Simulation summary

Q: What does r2SCAN+SOC give for a (10-10)-oriented C1 Hf2 N1 surface (P-3m1) (11.0 Å slab)?
A: The density of states within about 0.2 eV of the Fermi level is 0.455 states/eV per atom.